Simulation summary

Crystal	Symmetry	Theory	Result
Ca$_2$Ag$_4$Ga$_3$Al	P$\bar{4}$m2	r2SCAN meta-GGA	Fermi-level density of states 0.46 per eV per atom
K$_3$NpPu$_3$Se$_8$	R$\bar{3}$m	r2SCAN+rVV10	valence-band hole effective mass within the ab plane 1.2 m0
orthorhombic BaNi$_2$P$_4$	-	r2SCAN meta-GGA	unsigned quadrupole coupling constant (QCC) of Ni 6.84 MHz; position of the highest-frequency peak in the nickel NQR spectrum 3.85 MHz
AgScTe$_2$	R$\bar{3}$m	r2SCAN+rVV10	atomic volume 26.4 Å3/atom
TaVGaC	P$\bar{3}$m1	r2SCAN meta-GGA	formation energy -0.56 eV/atom
Ag(C$_6$H$_6$N$_4$)(PF$_6$)	P$\bar{1}$	r2SCAN+rVV10	average QTAIM charge of Ag 0.63 e; average QTAIM charge of C 0.34 e; average QTAIM charge of P 4.00 e; average QTAIM charge of N -0.81 e; average QTAIM charge of H 0.26 e; average QTAIM charge of F -0.83 e
Ba$_6$SbP$_2$I$_3$	C2/m	r2SCAN+rVV10	atomic volume 41.7 Å3/atom
Mg$_2$Pd$_3$Sn$_2$	R3m	r2SCAN meta-GGA	elastic shear modulus 37.1 GPa; Young's modulus E 99.4 GPa; lateral contraction ratio ν 0.34; crystal density 7.80 g cm⁻³; bulk modulus of elasticity 103 GPa; universal anisotropy factor A$_U$ 0.90
ScCoNi$_2$C	P4/mmm	r2SCAN meta-GGA	(ρλ)_max (worst transport axis) 22.1 ×10⁻¹⁶ Ω m²; transport spin polarization P$_t$ 43 %
Ta$_2$Ni	Fmmm	r2SCAN meta-GGA	Ta 5d PDOS per atom integrated over occupied states 4.1; normalized first moment of the occupied Ta 5d projected density of states about E$_F$ -2.24 eV; Ni 3d PDOS per atom integrated over occupied states 8.8; normalized first moment of the occupied Ni 3d projected density of states about E$_F$ -2.26 eV
calcium hydroxybromide	C2/m	r2SCAN+rVV10	first-neighbor distance r(O–H) 0.96 angstrom; first-neighbor distance r(Ca–O) 2.30 angstrom; first-neighbor distance r(H–Br) 2.74 angstrom
YZr2Ga6	P6/mmm	r2SCAN meta-GGA	atomic volume 18.6 Å3/atom
C$_{14}$H$_{14}$CuN$_2$O$_6$	P$\bar{1}$	r2SCAN+rVV10	m*$_{DOS}$ (electrons) 4.6 m0; effective density of states in the conduction band at 300 K 2.5e+20 cm⁻³; spacing of the two lowest conduction bands in the spin channel of the CBM 0.03 eV; energy separation to the opposite-spin conduction band minimum 0.94 eV; hole mass 4.1 m0; valence band DOS mass 4.8 m0
Ba$_4$WN$_4$Cl$_2$	P2$_1$/m	r2SCAN+rVV10	elastic modulus c$_{44}$ 9.4 GPa; elastic modulus c$_{55}$ 14.5 GPa; elastic modulus c$_{66}$ 15.6 GPa; elastic modulus c$_{15}$ -6.3 GPa; elastic modulus c$_{25}$ -5.3 GPa; elastic modulus c$_{35}$ -12.7 GPa
Rb2NaZrCl6	Fm-3m	HSE06 hybrid DFT	magnitude of the largest Zr magnetic moment within atomic spheres 0.56 μB
TiNb14Pt	Cmmm	r2SCAN meta-GGA	3d-projected local density of states at the Fermi level per eV per titanium atom 1.62; 4d-projected local density of states at the Fermi level per eV per niobium atom 0.97; 5d-projected local density of states at the Fermi level per eV per platinum atom 0.26